Calculations on B incorporated in place of trivalent Si (bonded to three Si) near the interface of the Si₂N₂O/Si(001) stack (1.0 angstroms inside the silicon from interface 2) with TASK (remark: one site in one model; the same calculation in HSE06 missed its lab check) yield a Fermi energy relative to the Si VBM at which charge states 0 and -1 are equally stable of 0.71 eV.